First-principles data

crystal, space group, functional, remark, E_form [eV/atom]
YbCs₂Br₄, "I4/mmm, tetragonal", r2SCAN meta-GGA, -, -2.4
InBiSb₂Ga₂Te₉, "Cm, monoclinic", rev-vdW-DF2, -, -0.2
TaPdF₆, "C2/m, monoclinic", HSE06+D3(BJ), doubtful: it includes the strain energy of another functional's geometry, -2.5
NbPdZn2, P4/mmm, r2SCAN meta-GGA, -, -0.3